DFT results

formula & symmetry & functional & cell volume per atom [Å³ per atom] \\
\hline
Ca5 Cu4 Ni1 & #11 & GGA-PBE & 23.6 \\